4H-SiC, defect pair of a magnesium atom occupying a silicon lattice site and a vanadium atom occupying a silicon lattice site, 4H polytype, charge 0, spin 1/2, on the hexagonal site of Si and the quasi-cubic site of Si, about C1 symmetry, nucleus: V with 4 C at 1.82 to 1.94 Å, part of the defect, 4.98 Å from the atom with the most spin | DD-PBE0 on HSE06 geometries (remark: transition-metal guests' couplings missed their lab check) | isotropic hyperfine constant a_iso of vanadium-51 2.12 MHz | dipolar ⁵¹V hyperfine coupling T (A∥ = a_iso + 2T) -0.67 MHz